Computed values

When TiHfTe₆ (Pm, monoclinic) is calculated with hybrid DFT (HSE06), the electronic density of states near the Fermi level (within about 0.2 eV) is 0.251 states/eV per atom.
We ran DFT-PBEsol on Mg3Au2In (P4/mmm) and found that its compression modulus is 69 GPa.